Task: estimate the PBEsol (partly with r2SCAN force constants) + T-matrix and Boltzmann transport result for Y<sub>Al</sub> in α-Al<sub>2</sub>O<sub>3</sub> (R-3c, no. 167) (electrically neutral, 1x10^20 defects/cc) (remark: the same calculation in r2SCAN missed its lab check).
Answer: ⟨τ<sub>ph</sub>-def⁻¹⟩ at 2 THz 1.6 ns⁻¹, ⟨τ<sub>ph</sub>-def⁻¹⟩ at 3 THz 26 ns⁻¹, ⟨τ<sub>ph</sub>-def⁻¹⟩ at 4 THz 220 ns⁻¹, ⟨τ<sub>ph</sub>-def⁻¹⟩ at 6 THz 120 ns⁻¹, ⟨τ<sub>ph</sub>-def⁻¹⟩ at 8 THz 120 ns⁻¹ and ⟨τ<sub>ph</sub>-def⁻¹⟩ at 12 THz 150 ns⁻¹

Task: estimate the ωB97M-V/SMD//B3LYP-D4 result for TS3 (Si(GeH<sub>3</sub>)(OH)<sub>2</sub>-GeH<sub>3</sub> + H<sub>3</sub>PO<sub>4</sub>, Si–Ge cleavage path, SiGe cluster model, aq.) (3 further explicit waters, etchant at 1 mol/L, associative path; at this point: H transfer).
Answer: IAO charge on the central Si atom 1.55 e and net atomic charge of the leaving Ge from IAO population analysis -0.13 e

Q: What does PBEsol give for monoclinic (P21/c) HfO2 with Al on 12.5% of the cation sites and compensating vacancies on 3.12% of the O sites, with the dopants filling adjacent cation planes in turn, normal to the polar phase's c axis (stress-free, Hf28Al4O62 cell) (remark: not checked against measurements)?
A: The E − E_Pca2_1 is -38.2 meV per formula unit.

Q: What does PBE0-D3(BJ)//ωB97X-D3(BJ) give for the gas-phase ion-pair formation e⁻ + SiMe(NCO) → Si(NCO)⁺ + CH3⁻ + e⁻ (remark: not checked against measurements)?
A: The thermochemical threshold E<sub>th</sub>(0 K) is 10.15 eV.

Task: estimate the r2SCAN result for ZrO<sub>2</sub> (polar orthorhombic Pca2₁) doped with Sc on 6.25% of the cation sublattice and charge-balanced by vacancies on 1.56% of O sites ((111)-oriented film, ε = +3% (biaxial), one Zr<sub>30</sub>Sc<sub>2</sub>O<sub>63</sub> special quasirandom structure, monodomain, x1 along the long cell axis, x3 along P referenced to fluorite) (remark: not checked against measurements; the polar phase is strongly distorted).
Answer: second-order elastic constant C44 58 GPa, second-order elastic constant C55 -22 GPa and second-order elastic constant C66 46 GPa

Task: estimate the r2SCAN ΔSCF result for the H<sub>i</sub>–Te<sub>Si</sub> pair in Si-I (charge +1, atom: Te with 4 Si at 2.59 to 3.08 Å, part of the defect) (remark: such values missed their lab check, which had only other elements; one k-point can split like atoms by about 0.3 eV).
Answer: Te 3d core-level binding energy shift relative to substitutional Te on the Si site in charge state +2 -0.83 eV, initial-state Te 3d binding-energy shift with respect to the Te_Si defect with charge +2 -0.92 eV and final-state relaxation contribution to the Te 3d BE shift (reference: Te on the Si sublattice at charge +2) 0.09 eV

Task: estimate the HSE06 result for Ti4P3 (I-43d) (r2SCAN structure).
Answer: ρ₀λ product (constant mean free path approximation) 16.5 ×10⁻¹⁶ Ω m²

Task: estimate the optB88-vdW//rev-vdW-DF2 result for SiBrCl3 adsorbed on Si-terminated Mo5Si3(110) (remark: the same calculation in rev-vdW-DF2 missed its lab check).
Answer: adsorption energy, with more negative values meaning stronger binding -0.55 eV and energy of formation from HCl(g), SiH<sub>4</sub>(g), HBr(g) and H<sub>2</sub>(g) -3.76 eV

Task: estimate the PBE0-D3(BJ)/SMD//B3LYP-D4 result for the aqueous reaction of OH⁻ and N(CH<sub>3</sub>)<sub>4</sub>⁺ with Si(NHSiH<sub>3</sub>)<sub>2</sub>(OH)-NHSiH<sub>3</sub> (a model cluster for Si3N4) that breaks the Si–N bond (reactants plus 3 explicit H2O, preformed etchant complex conc. 1 M, associative mechanism) (remark: this method missed its lab check; ωB97M-V's Si-N barriers are far below those from measured etch rates).
Answer: activation free energy at 25 °C (largest rise from the reactants or any earlier minimum) 63.2 kJ mol⁻¹ and log₁₀(k<sub>TST</sub>/s⁻¹) per bond (25 °C, [preassociated etchant] = 1 M) 1.7

Task: estimate the r2SCAN-D4/SMD//B3LYP-D4 result for the aqueous cleavage of the Si-N bond of Si(NH2)3-NHSiH3 (a cluster model of silicon nitride) by NH2OH (by its O) (with 3 extra explicit water molecules and 1 M etchant, via an associative route) (remark: this method missed its lab check; in ωB97M-V/SMD it lies below a neighboring minimum, so is no barrier from that side).
Answer: ΔG‡(TS2, H transfer) measured from the separated reactants at 25 °C 34.4 kJ mol⁻¹

Task: estimate the CCSD(T)//ωB97X-D3(BJ) result for the gas-phase dissociation Si(NH2)(OMe) → Si(OMe) + NH2 (remark: not checked against measurements).
Answer: energy required to break the bond at T = 0 K 4.44 eV

Q: What does RPBE ΔSCF on r2SCAN+rVV10 geometries give for a surface Ru atom (bonded to H and 9 Ru; level with the adsorbate-free surface's top heavy atom; one of 4 alike) beside reacted Mo(C6H6)2 (split into C12H10Mo (on Ru) and 2 × H (on Ru)) on bare Ru(0001) (coverage 0.99 per nm²) (remark: its lab check passed, but had no case like this; other products may be lower)?
A: The binding energy of the Ru 3d5/2 photoemission line (zero at the Fermi level, calibrated using one measured line) is 279.66 eV and the Ru 3d5/2 binding energy shift relative to the substrate peak is -0.33 eV.

Task: estimate the r2SCAN with semicore states result for an O atom (bonded to 3 In and 1 Zn at 2.05 to 2.45 Å) in amorphous 3:1:2 indium-gallium-zinc oxide (melt-quench model no. 2, without defects) (remark: such values missed their lab check; a learned potential made the glass).
Answer: ¹⁷O quadrupolar coupling constant C_Q -2.50 MHz

Task: estimate the B2GP-PLYP-D3(BJ)//ωB97X-D3(BJ) result for the gas-phase electron-impact dissociative ionization e + VO(OH)<sub>2</sub> → V(OH)<sub>2</sub>⁺ + O + 2e (remark: not checked against measurements).
Answer: thermochemical threshold E<sub>th</sub>(0 K) 13.85 eV

Q: What does HSE06-D3(BJ)//r2SCAN+rVV10 give for the reaction SiH2Cl2(g) → SiHCl2* + H* (dissociative adsorption) at the two atoms of one dimer (bare Si and bare Si) on clean Si0.5Ge0.5(001)-2×1, strained to the lattice of Si (−2.0%) (2.36 nm² cell) (remark: not checked against measurements; one random arrangement of the alloy)?
A: The pre-reaction adsorption energy, negative when bound is -0.63 eV and the energy of the product relative to the separated reactants is -2.45 eV.

Task: estimate the LAK on r2SCAN geometries result for an O atom (bonded to 3 In and 1 Ga; 2.40 Å from the defect) at interstitial H (charge -1; as H on metal; nearest metals Ga at 1.8 Å, In at 2.0 Å, Zn at 2.4 Å, In at 2.5 Å and Ga at 2.8 Å) in amorphous 3:2:1 indium-gallium-zinc oxide (remark: such values missed their lab check; a learned potential made the glass; usually not the lowest form at this charge; includes a lasting rearrangement of the glass).
Answer: ¹⁷O quadrupolar coupling constant C_Q 2.03 MHz